Computed values

| compound | system | method | remark | core-level Zn 2p binding-energy shift (relative to its element's mean in the defect-free film) [eV] |
|---|---|---|---|---|
| a-InGaZnO₄ at a low density of 5.53 g/cm³ | Zn atom (neighbours O at 1.94, 1.99 and 2.02 Å; H at 1.65 Å; nearest metal Zn at 2.92 Å; 1.65 Å from the defect) at interstitial H (charge -1; as H on metal; nearest metals Zn at 1.7 Å, Zn at 1.7 Å, Ga at 3.3 Å, Zn at 3.5 Å and In at 3.7 Å) | r2SCAN ΔSCF | not checked against measurements; a learned potential made the glass; usually not the lowest form at this charge; without the cell's charged background, about 0.2 eV higher per unit of positive charge | -0.28 |